DFT results

Measurements on COS (F0_2, R3m) at ambient pressure find a = 6.21, c = 5.87 Å (below 135 K). We ran HSE06+D3 on carbonyl sulfide (R3m) (at 3 gigapascals) and found that its unit cell dimension a is 5.687 Å, its unit-cell edge length c is 5.603 Å, its density is 1.907 g/cm³, its average nearest-neighbor distance is 1.288 Å, its minimum first-shell coordination distance d_min of O is 1.161 Å and its first-shell O bond distance (max.) is 1.161 Å.
When Cu₂CdSiS₃Se (Cm) is calculated with r2SCAN+rVV10, the direction-averaged hole mass mh (harmonic mean) is 0.525 m_e.
We ran r²SCAN on Mg₂Pb₂SnS₅ (R3m) (uniaxial [0001] strain of -2.4%) (remark: without LO-TO splitting) and found that its ω_max(Γ) is 323 cm-1.
We ran r²SCAN on Y₃Sc₂InN₆ (C2/m) (uniaxial [010] strain of +1.2%) and found that its first-shell Sc bond distance (max.) is 2.410 Å and its average lateral strain is -0.269 %.
When ordered Y₃Al₀.₅Ga₀.₅C (Fm-3m) is calculated with HSE12+SOC, the G_VRH is 75.43 GPa, the Hill Young's modulus EH is 175.2 GPa, the elastic tensor component C11 is 196.4 GPa, the elastic tensor component C12 is 31.20 GPa, the elastic tensor component C44 is 71.00 GPa and the maximum phonon frequency at Γ (simulation cell) is 521.7 cm-1.
When MAX-phase Zr₂InN is calculated with r²SCAN, the lowest optical-branch frequency at the BZ center (negative for an imaginary mode) is 66.09 cm-1.
When Ir₂NiAgAl₄ (Cmmm) is calculated with MACE-MPA-0 (machine-learned potential), the lowest optical-branch frequency at the BZ center (negative for an imaginary mode) is 74.35 cm-1.
We ran AM05 on Cu3Au-type PtNi₃ and found that its density of states within about 0.2 eV of the Fermi energy is 1.705 states/eV per atom, its ⟨vF⟩ is 2.489 10⁵ m/s, its spin polarisation in the vicinity of the Fermi level is -62.42 % and its largest single-site spin moment (m_max) is 0.652 Bohr magnetons.